Simulation summary

Ta$_{2}$Mo$_{4}$CN$_{5}$ in P3m1, -1% biaxial strain in the (0001) plane
functional: PBE
computed band gap E$_{g}$: 0.0 eV

Ba$_{2}$ZrMoO$_{6}$ in Fm-3m
functional: PW91
electronic density of states near the Fermi level (within about 0.2 eV): 0.392 states/eV per atom
electron spin polarization in an energy window around E$_{F}$: 32.96 %

NiPtAsI in P3m1
functional: WC
electronic density of states near the Fermi level (within about 0.2 eV): 0.622 states/eV per atom
mean carrier speed at the Fermi energy: 3.401 10⁵ m/s

SnSeTe in P-3m1, on the lattice of WSeTe
functional: vdW-DF-cx
computed band gap E$_{g}$: 0.0 eV

Fe2Co2Ni in C2/m, at 10 GPa
functional: PBE
electronic density of states near the Fermi level (within about 0.2 eV): 0.957 states/eV per atom
electron spin polarization in an energy window around E$_{F}$: -56.37 %
largest on-site spin moment: 2.512 Bohr magnetons

rocksalt ScBi in Fm-3m, +0.5% uniaxial strain along [111]
functional: PBE
remark: without LO-TO splitting
highest optical phonon frequency at Γ: 181 cm^-1

ordered InSbS$_{1.5}$Te$_{1.5}$ in Cm
functional: PBE
computed band gap E$_{g}$: 0.5 eV

Cd4SbB3O10 in Cm, -3% biaxial strain in the (010) plane, other dimensions held
functional: PBE
effective mass of electrons: 1.05 m0

chalcopyrite AgAlTe$_{2}$
functional: LDA
remark: without LO-TO splitting
highest optical phonon frequency at Γ: 318 cm^-1

FeNi3B4 in Pm, +5.4% shear strain between [010] and [001]
functional: MACE-MPA-0 (machine-learned potential)
strain energy E$_{s}$: 10.37 meV per atom
shear stress σ$_{s}$: 7.738 GPa

TlBPAs in R3m
functional: PBEsol
V/N: 20 A^3/atom

hcp Co in P63/mmc
functional: WC
softest optical mode frequency at q = 0 (negative if unstable): 163.4 cm^-1

Mg3CdZn2Te6 in Pm
functional: PBE
computed band gap E$_{g}$: 1.2 eV

Zn$_{5}$MnSe$_{2}$Te$_{4}$ in Cm
functional: PBE
m$_{h}$* (harmonic average over directions): 0.232 m0
largest on-site spin moment: 4.221 Bohr magnetons

high-temperature clinoenstatite (MgSiO$_{3}$), +0.5% uniaxial strain along [100]
functional: PBE
strain energy E$_{s}$: 0.084 meV per atom
axial stress under uniaxial loading (tensile positive): 0.650 GPa

NbSSe, sheet, +1% biaxial strain in its plane
functional: r2SCAN
electronic density of states near the Fermi level (within about 0.2 eV): 0.951 states/eV per atom